When Ag2AlCu4 [#44] is calculated with PET-OMAD-S (machine-learned potential), the minimum optical phonon frequency ω_min at the Γ point (imaginary modes negative) is 68.48 cm-1.
When Cu2TeY2 [#187] is calculated with PET-OMat-S (machine-learned potential), the minimum optical phonon frequency ω_min at the Γ point (imaginary modes negative) is 82.53 cm-1.
When Co4Mg3V [#166] is calculated with SevenNet-0 (machine-learned potential), the minimum optical phonon frequency ω_min at the Γ point (imaginary modes negative) is 106.7 cm-1.
We ran SevenNet-l3i5 (machine-learned potential) on Ge2PdRuSi2 [#166] and found that its minimum optical phonon frequency ω_min at the Γ point (imaginary modes negative) is 34.73 cm-1.
When Cu2GaInS4 [#121] is calculated with PET-OMAD-S (machine-learned potential), the minimum optical phonon frequency ω_min at the Γ point (imaginary modes negative) is 68.67 cm-1.
We ran GGA-PBEsol on RuGaCl6 [R-3] and found that its minimum optical phonon frequency ω_min at the Γ point (imaginary modes negative) is 105.3 cm-1.
When Al4O8Si [#12] is calculated with MACE-MPA-0 (machine-learned potential), the minimum optical phonon frequency ω_min at the Γ point (imaginary modes negative) is 174.8 cm-1.
When Ir3MoTi4 [#139] is calculated with r²SCAN, the minimum optical phonon frequency ω_min at the Γ point (imaginary modes negative) is 96.97 cm-1.
When Cd6HgS7 [#160] is calculated with Stillinger-Weber (force field), the minimum optical phonon frequency ω_min at the Γ point (imaginary modes negative) is 34.65 cm-1.
We ran GGA-PBEsol on AuCaCdLa [#216] and found that its minimum optical phonon frequency ω_min at the Γ point (imaginary modes negative) is 50.32 cm-1.
When Mn4RuGe [Cmmm] is calculated with GGA-PBEsol (remark: doubtful), the minimum optical phonon frequency ω_min at the Γ point (imaginary modes negative) is 128.0 cm-1.
We ran PET-OMat-S (machine-learned potential) on Zr3Ir2Si4 [C2/m] and found that its minimum optical phonon frequency ω_min at the Γ point (imaginary modes negative) is 106.4 cm-1.
We ran SevenNet-l3i5 (machine-learned potential) on BaGe2NiSn [#107] and found that its minimum optical phonon frequency ω_min at the Γ point (imaginary modes negative) is 71.13 cm-1.
When MgPb5Se2Te4 [P3m1] is calculated with PET-OMat-S (machine-learned potential), the minimum optical phonon frequency ω_min at the Γ point (imaginary modes negative) is 18.81 cm-1.
We ran MACE-MPA-0 (machine-learned potential) on CoNb2Ni3 [#166] and found that its minimum optical phonon frequency ω_min at the Γ point (imaginary modes negative) is 24.91 cm-1.
When NiSi3Ti [#65] is calculated with GGA-PBEsol, the minimum optical phonon frequency ω_min at the Γ point (imaginary modes negative) is 76.68 cm-1.
When Ba2CaNb3O9 [#164] is calculated with MACE-MPA-0 (machine-learned potential), the minimum optical phonon frequency ω_min at the Γ point (imaginary modes negative) is -110.2 cm-1.
When YSc2BN4 [Pmmm] is calculated with r²SCAN, the minimum optical phonon frequency ω_min at the Γ point (imaginary modes negative) is -620.4 cm-1.
When Pd4AuCuSn2 [Pmmm] (-4.5% biaxial strain in the (001) plane) is calculated with r²SCAN, the minimum optical phonon frequency ω_min at the Γ point (imaginary modes negative) is 46.35 cm-1.
We ran r²SCAN on AuIn3P2Te2 [P-4m2] and found that its minimum optical phonon frequency ω_min at the Γ point (imaginary modes negative) is 13.10 cm-1.
We ran r²SCAN on AlNi4U [#216] (biaxial ε∥ = +1%, (001) plane) and found that its minimum optical phonon frequency ω_min at the Γ point (imaginary modes negative) is -52.50 cm-1.
When C5H8N4O4 [#9] (pressurized to 4 GPa) is calculated with r²SCAN+D3(BJ), the minimum optical phonon frequency ω_min at the Γ point (imaginary modes negative) is 75.54 cm-1.
We ran PET-OMAD-S (machine-learned potential) on α-Mg2V2O7 [P21/c] (-3% uniaxial strain along [010], other dimensions held) and found that its minimum optical phonon frequency ω_min at the Γ point (imaginary modes negative) is 107.2 cm-1.
When CuIr5 [#123] is calculated with GGA-PBEsol, the minimum optical phonon frequency ω_min at the Γ point (imaginary modes negative) is 73.93 cm-1.